orthorhombic Li4ZrO4 (lithium orthozirconate) [Cmcm, #63] was studied in r2SCAN meta-GGA, where its fraction of the positive contribution to thermal expansion canceled by modes with negative Grüneisen parameters at room temperature (r2SCAN) equals 5 %, its direction-averaged CLTE at room temperature (full QHA with r2SCAN) equals 16.6 ppm/°C and its product of the modulus of elasticity E and the squared mean coefficient of linear thermal expansion at room temperature from r²SCAN equals 25.2 J/(m³ K²).